Computed values

With r²SCAN with HSE06 band edges, we obtain for Ti replacing Al (Ti_Al) in ordered AlSb0.125As0.875 (space group No. 216) (ordered alloy, 16e site, CN = 4 (As), mean bond 2.48 Å) (remark: this method missed its lab check) a highest thermodynamically stable charge state of 1 e and a lowest stable charge state of -1 e.